First-principles data

Formula  Symmetry  Theory  Real part of the dielectric function at 633 nm  ε″(633 nm)
La2RhGa3  Fmmm  DFT-r2SCAN  -2.0  10